With r2SCAN+U, we obtain for a (001)-oriented surface of potassium wolframate (K2WO4) (C2/m, No. 12) a specific surface energy of 0.26 J/m^2. With r²SCAN, we obtain for the (210) surface of ZrW2 (Fd-3m) a specific surface energy of 3.28 J/m^2. Calculations on the (221) InZr3C4 surface (Pm-3m, No. 221) with r²SCAN yield a specific surface energy of 1.25 J/m^2. Calculations on the (110) surface of spinel ZnGa2O4 (Fd-3m) with r²SCAN yield a specific surface energy of 1.65 J/m^2. With r²SCAN, we obtain for the (021) gamma-Ni3Mo surface (spin-unpolarized) a specific surface energy of 2.57 J/m^2. Calculations on a (01-12)-oriented surface of magnesium hexafluorotitanate (MgTiF6) (R-3, No. 148) with r2SCAN+U+rVV10 yield a specific surface energy of 0.51 J/m^2. Calculations on the (010) CdMg2SeS2 surface (Cmc2_1, No. 36) with r²SCAN yield a specific surface energy of 0.53 J/m^2. With r²SCAN, we obtain for the (111) PdFe2 surface (Fd-3m, No. 227) a specific surface energy of 2.07 J/m^2. With r2SCAN+rVV10, we obtain for the (101) surface of NdZnBi2 (P4/nmm) a specific surface energy of 0.55 J/m^2. Calculations on the (001) TaMnO4 surface (P-1, No. 2) with r²SCAN yield a specific surface energy of 0.85 J/m^2. Calculations on the (10-10) Sr6K surface (R-3, No. 148) with r²SCAN yield a specific surface energy of 0.29 J/m^2. With r2SCAN+rVV10, we obtain for the (102) SbTeSe3 surface (P-1, No. 2) a specific surface energy of 0.24 J/m^2.